First-principles data

gaseous CF2BrCF2Br⁻, doublet, anion of: 1,2-dibromotetrafluoroethane; ωB97X-D3(BJ); minimum Hirshfeld charge on a single Br atom: -0.57 e; highest q_Hirshfeld among the Br atoms: -0.20 e; minimum Hirshfeld charge on a single C atom: 0.01 e; highest q_Hirshfeld among the C atoms: 0.09 e; minimum Hirshfeld charge on a single F atom: -0.09 e; highest q_Hirshfeld among the F atoms: -0.07 e
gaseous Si2Br6⁻, doublet, anion of: hexabromodisilane; ωB97X-D3(BJ); minimum Hirshfeld charge on a single Br atom: -0.24 e; highest q_Hirshfeld among the Br atoms: -0.17 e; Hirshfeld partial charge on each silicon atom: 0.08 e; min. Hirshfeld spin on one Br atom: 0.03; highest Br Hirshfeld spin population: 0.15; min. Hirshfeld spin on one Si atom: 0.29